First-principles data

Task: estimate the DFT-r2SCAN result for a periodically ordered alloy containing 1 Ge_Al per 8 Al lattice sites in AlN [P63mc] (wurtzite-type, uncharged Al7GeN8 cell in space group P3m1, [0001] tensile loading with all other stresses relaxed to zero) (remark: run without spin, though a magnetic state lies lower at the highest stress).
Answer: lateral strain ε_lat parallel to [2-1-10] at 1% axial extension -0.3 %, lateral strain ε_lat parallel to [2-1-10] at 2.5% axial extension -0.6 %, lateral strain ε_lat parallel to [2-1-10] at 5% axial extension -1.1 %, lateral strain ε_lat parallel to [2-1-10] at 7.5% axial extension -1.4 %, lateral strain ε_lat parallel to [2-1-10] at 10% axial extension -1.6 % and lateral strain ε_lat parallel to [2-1-10] at 12.5% axial extension -1.8 %

Task: estimate the DFT-r2SCAN result for Rh [Fm-3m] (under a constant hydrostatic pressure of 8 GPa, in tension along [111], other stresses relaxed, stress and strain counted from the hydrostatic state) (remark: run without spin, though a magnetic state lies lower at the highest stress).
Answer: lateral strain ε_lat parallel to [1-10] at 1% axial extension -0.2 %, lateral strain ε_lat parallel to [1-10] at 2.5% axial extension -0.5 %, lateral strain ε_lat parallel to [1-10] at 5% axial extension -0.9 % and lateral strain ε_lat parallel to [1-10] at 7.5% axial extension -1.3 %

Task: estimate the DFT-r2SCAN result for a periodically ordered alloy containing 1 S_As per 8 As lattice sites in GaAs [F-43m] (charge-neutral Ga8As7S cell with F-43m symmetry, under [111] uniaxial tensile stress, remaining stresses zero).
Answer: lateral strain normal to both the tensile axis and [1-10] at 11.9% elongation -1.9 %, lateral strain normal to both the tensile axis and [1-10] at 12.5% elongation -1.9 % and lateral strain normal to both the tensile axis and [1-10] at 15% elongation -2.1 %